{"formula": "CsGa3(SeO3)2F6", "sg": "P63mc", "xc": "r2SCAN", "isochoric specific heat at 298 K [J/(g K)]": 0.499}
{"formula": "hexagonal SnRbIO6", "sg": "No. 182", "xc": "r2SCAN", "isochoric specific heat at 298 K [J/(g K)]": 0.390}
{"formula": "CaTi4(AsO4)6", "sg": "R-3", "xc": "r2SCAN", "isochoric specific heat at 298 K [J/(g K)]": 0.585}
{"formula": "quadruple perovskite YCu3Fe4O12", "sg": "Im-3", "xc": "r2SCAN+U", "isochoric specific heat at 298 K [J/(g K)]": 0.547}
{"formula": "rock salt rubidium iodide", "xc": "r2SCAN+rVV10", "isochoric specific heat at 298 K [J/(g K)]": 0.233}
{"formula": "NaBiO2", "sg": "C2/c", "xc": "r2SCAN", "isochoric specific heat at 298 K [J/(g K)]": 0.329}
{"formula": "monoclinic NaMo2P3O12", "sg": "No. 5", "xc": "r2SCAN+U", "isochoric specific heat at 298 K [J/(g K)]": 0.596}
{"formula": "rhombohedral Al2CO (aluminum monoxycarbide)", "sg": "No. 166", "xc": "r2SCAN", "isochoric specific heat at 298 K [J/(g K)]": 0.802}
{"formula": "orthorhombic TaCu3Se2S2", "sg": "No. 35", "xc": "r2SCAN", "isochoric specific heat at 298 K [J/(g K)]": 0.311}
{"formula": "monoclinic C8H10O8P2U", "sg": "No. 14", "xc": "r2SCAN+rVV10", "isochoric specific heat at 298 K [J/(g K)]": 0.597}
{"formula": "rhombohedral ZrNCl (zirconium nitride chloride)", "sg": "No. 166", "xc": "r2SCAN+rVV10", "isochoric specific heat at 298 K [J/(g K)]": 0.425}
{"formula": "trigonal CoZnMgF6", "sg": "No. 163", "xc": "r2SCAN+U", "isochoric specific heat at 298 K [J/(g K)]": 0.721}
{"formula": "HgBeS2", "sg": "Pna21", "xc": "r2SCAN", "isochoric specific heat at 298 K [J/(g K)]": 0.308}
{"formula": "trigonal TiCr2Ag2S6", "sg": "No. 162", "xc": "r2SCAN", "isochoric specific heat at 298 K [J/(g K)]": 0.446}
{"formula": "triclinic CsCa(N3)3·H2O", "sg": "No. 2", "xc": "r2SCAN", "isochoric specific heat at 298 K [J/(g K)]": 0.711}
{"formula": "tetragonal Mn2Rb3Br2Cl5", "sg": "No. 139", "xc": "r2SCAN+U+rVV10", "isochoric specific heat at 298 K [J/(g K)]": 0.411}
{"formula": "orthorhombic GaSc3O6", "sg": "No. 36", "xc": "r2SCAN", "isochoric specific heat at 298 K [J/(g K)]": 0.623}
{"formula": "Cs3Na2SnP3", "sg": "Cmce", "xc": "r2SCAN+rVV10", "isochoric specific heat at 298 K [J/(g K)]": 0.326}
{"formula": "Rb3AsO4", "sg": "Pnma", "xc": "r2SCAN", "isochoric specific heat at 298 K [J/(g K)]": 0.419}
{"formula": "La4N2Te3", "sg": "C2/m", "xc": "r2SCAN+rVV10", "isochoric specific heat at 298 K [J/(g K)]": 0.214}
{"formula": "tetragonal V4SrNa2O12", "sg": "No. 125", "xc": "r2SCAN", "isochoric specific heat at 298 K [J/(g K)]": 0.666}
{"formula": "orthorhombic MoO2Cl2·H2O", "sg": "No. 31", "xc": "r2SCAN+rVV10", "isochoric specific heat at 298 K [J/(g K)]": 0.653}
{"formula": "rhombohedral Cr3ScMg2Se8", "sg": "No. 166", "xc": "r2SCAN", "isochoric specific heat at 298 K [J/(g K)]": 0.368}
{"formula": "rhombohedral CuGdO3", "sg": "No. 167", "xc": "r2SCAN", "isochoric specific heat at 298 K [J/(g K)]": 0.373}
{"formula": "triclinic Co(C2H8N2)(C2O4)", "sg": "No. 2", "xc": "r2SCAN+rVV10", "isochoric specific heat at 298 K [J/(g K)]": 0.944}
{"formula": "CaBe2As2", "sg": "P-3m1", "xc": "r2SCAN", "isochoric specific heat at 298 K [J/(g K)]": 0.514}
{"formula": "apatite-type strontium fluorovanadate", "xc": "r2SCAN", "isochoric specific heat at 298 K [J/(g K)]": 0.508}
{"formula": "MgSeO4", "sg": "Cmcm", "xc": "r2SCAN", "isochoric specific heat at 298 K [J/(g K)]": 0.633}
{"formula": "orthorhombic ThLa2S5", "sg": "No. 62", "xc": "r2SCAN", "isochoric specific heat at 298 K [J/(g K)]": 0.278}
{"formula": "Nb2Ir2InSb", "sg": "I-42d", "xc": "r2SCAN", "isochoric specific heat at 298 K [J/(g K)]": 0.175}
{"formula": "monoclinic FeRbS2", "sg": "No. 15", "xc": "r2SCAN+rVV10", "isochoric specific heat at 298 K [J/(g K)]": 0.445}
{"formula": "orthorhombic CsScSe2O6", "sg": "No. 62", "xc": "r2SCAN", "isochoric specific heat at 298 K [J/(g K)]": 0.450}